Simulation summary

r²SCAN predicts that rhombohedral LuCa$_{2}$SbO$_{6}$ in R$\bar{3}$ has an electron effective mass of 0.42 m_e. r²SCAN gives Ge11C in C2 (remark: doubtful) an electron effective mass of 0.11 m_e. HSE12 predicts that trigonal Al$_{2}$Ga$_{2}$NP$_{3}$ in P3m1 has an electron effective mass of 0.21 m_e. TM gives a free-standing 2D crystal of alpha-ZrNCl (thickness of 2 layers) an electron effective mass of 0.34 m_e.